* BiGeS₂ScTe₂ (space group Imm2, No. 44), superlattice period 3 + 3: DFT (r2SCAN) density of states within about 0.4 eV of the Fermi level 0.103 states/eV per atom
* Mo₂Nb₃TaTi (space group R3̄m, No. 166), superlattice period 2 + 2: hybrid DFT (HSE06) density of states within about 0.4 eV of the Fermi level 0.792 states/eV per atom
* inverse Heusler CoFe₂Si: LAK density of states within about 0.4 eV of the Fermi level 0.575 states/eV per atom, spin polarisation near the Fermi level -34.23 %, largest spin moment on one atom 2.841 μB
* Co₂MoNb₂Ti₂W (space group P4mm, No. 99), superlattice period 1 + 1: DFT-PBEsol density of states within about 0.4 eV of the Fermi level 0.906 states/eV per atom
* CoMo₂Rh (space group Pmmn, No. 59): DFT-PBEsol density of states within about 0.4 eV of the Fermi level 0.931 states/eV per atom
* CsGaKPb₂Tl (space group Pmm2, No. 25), superlattice period 1 + 1: AM05 density of states within about 0.4 eV of the Fermi level 0.359 states/eV per atom
* Al₃CuPt₂ (space group Cmmm, No. 65): DFT-PBEsol density of states within about 0.4 eV of the Fermi level 0.234 states/eV per atom
* delta-AuSn: DFT (r2SCAN) density of states within about 0.4 eV of the Fermi level 0.325 states/eV per atom, shear modulus (Hill average) 22.74 GPa, Young's modulus (Hill average) 62.66 GPa, elastic constant C11 108.3 GPa, elastic constant C12 78.38 GPa, elastic constant C13 61.52 GPa [measured: Young's modulus = 71 GPa (δ, polycrystal, resonance)]
* AlAu₂Hf₄In (space group P4/mmm, No. 123), superlattice period 1 + 1: rVV10 density of states within about 0.4 eV of the Fermi level 0.839 states/eV per atom
* TiAlB4 (space group P6/mmm), 2 + 2 superlattice: DFT-PBEsol density of states within about 0.4 eV of the Fermi level 0.203 states/eV per atom
* HfMn2P2 (space group I4/mmm): revTPSS density of states within about 0.4 eV of the Fermi level 0.721 states/eV per atom
* K2FeRuO6 (space group Fm-3m), 1 + 1 superlattice: LAK (remark: doubtful) density of states within about 0.4 eV of the Fermi level 0.311 states/eV per atom, spin polarisation near the Fermi level -67.11 %, largest spin moment on one atom 4.069 μB